| crystal | symmetry | system | theory | result |
|---|---|---|---|---|
| AgNCO | P21/m | at 3 GPa | PBEsol+D3(BJ) | theoretical lowest direct bandgap 3.048 eV |
| Al1 S1 Zr3 | Cmcm, #63 | - | DFT (r2SCAN) | cell volume per atom 20.2 Å³ per atom |